- gaseous SI⁻, singlet, anion of: sulfur monoiodide: ωB97X-D3(BJ) zero-point vibrational energy (ZPVE) 0.023 eV, vibrational frequency (harmonic) 370 cm-1
- gaseous SiEtF⁺, doublet, cation of: ethylfluorosilicon: ωB97X-D3(BJ) zero-point vibrational energy (ZPVE) 1.835 eV
- gaseous Co(CO)(NO)(NCMe)⁻, doublet, anion of: (acetonitrile)(carbonyl)(nitrosyl)cobalt: ωB97X-D3(BJ) (remark: the ion is at best metastable) zero-point vibrational energy (ZPVE) 1.654 eV
- gaseous SbMe2(SMe)⁻, doublet, anion of: (methanethiolato)dimethylantimony: ωB97X-D3(BJ) zero-point vibrational energy (ZPVE) 2.994 eV
- gaseous Ru(allyl)I(CO)2⁻, doublet, anion of: (allyl)dicarbonyliodoruthenium: ωB97X-D3(BJ) zero-point vibrational energy (ZPVE) 2.399 eV
- gaseous SeH(iPr)⁻, doublet, in loosely held pieces, anion of: hydrido(isopropyl)selenium: ωB97X-D3(BJ) (remark: the ion is at best metastable) zero-point vibrational energy (ZPVE) 2.594 eV
- gaseous [CuI]2, name: copper monoiodide dimer: ωB97X-D3(BJ) zero-point vibrational energy (ZPVE) 0.060 eV
- gaseous CHF2, name: difluoromethyl radical: ωB97X-D3(BJ) zero-point vibrational energy (ZPVE) 0.523 eV
- gaseous HfF4(NCMe)⁻, doublet, anion of: (acetonitrile)tetrafluorohafnium: ωB97X-D3(BJ) zero-point vibrational energy (ZPVE) 1.435 eV
- gaseous TiF2(NMe2)2⁻, doublet, anion of: bis(dimethylamido)difluorotitanium: ωB97X-D3(BJ) zero-point vibrational energy (ZPVE) 4.499 eV
- gaseous MoO2Cl2(AsH3)⁺, doublet, cation of: (arsine)dichlorodioxomolybdenum: ωB97X-D3(BJ) zero-point vibrational energy (ZPVE) 0.930 eV
- gaseous TaCl2⁺, triplet, cation of: tantalum dichloride: ωB97X-D3(BJ) zero-point vibrational energy (ZPVE) 0.064 eV
- gaseous IrCp(CO)(N2)⁻, doublet, in loosely held pieces, anion of: carbonyl(cyclopentadienyl)(dinitrogen)iridium: ωB97X-D3(BJ) zero-point vibrational energy (ZPVE) 2.639 eV
- gaseous AlMe2Br, name: bromodimethylaluminium: ωB97X-D3(BJ) zero-point vibrational energy (ZPVE) 1.977 eV
- gaseous AlMeF2⁻, doublet, anion of: difluoro(methyl)aluminium: ωB97X-D3(BJ) zero-point vibrational energy (ZPVE) 1.073 eV, lowest harmonic frequency 137 cm-1, maximum harmonic vibrational wavenumber 3104 cm-1
- gaseous TeBr2⁺, doublet, cation of: tellurium dibromide: ωB97X-D3(BJ) zero-point vibrational energy (ZPVE) 0.045 eV
- gaseous W(CO)2(N2), name: dicarbonyl(dinitrogen)tungsten: ωB97X-D3(BJ) zero-point vibrational energy (ZPVE) 0.685 eV, lowest harmonic frequency 88 cm-1, maximum harmonic vibrational wavenumber 2279 cm-1
- gaseous IrBr2⁺, quintet, cation of: iridium dibromide: ωB97X-D3(BJ) (remark: a ground state's spin is unsure) zero-point vibrational energy (ZPVE) 0.041 eV
- gaseous TiF(NMe2)⁻, doublet, anion of: (dimethylamido)fluorotitanium: ωB97X-D3(BJ) zero-point vibrational energy (ZPVE) 2.237 eV
- gaseous [CuBr]2, name: copper monobromide dimer: ωB97X-D3(BJ) zero-point vibrational energy (ZPVE) 0.065 eV
- gaseous SnH2Cl, name: chlorodihydridotin: ωB97X-D3(BJ) zero-point vibrational energy (ZPVE) 0.369 eV
- gaseous GaBr3(NCMe)⁻, doublet, in loosely held pieces, anion of: (acetonitrile)tribromogallium: ωB97X-D3(BJ) zero-point vibrational energy (ZPVE) 1.323 eV
- gaseous Mn(MeCp)(CO)3⁻, doublet, anion of: tricarbonyl(methylcyclopentadienyl)manganese: ωB97X-D3(BJ) (remark: a structure keeps a stray imaginary mode; the ion is at best metastable) zero-point vibrational energy (ZPVE) 3.746 eV
- gaseous AlMe2I⁻, doublet, anion of: iododimethylaluminium: ωB97X-D3(BJ) zero-point vibrational energy (ZPVE) 1.938 eV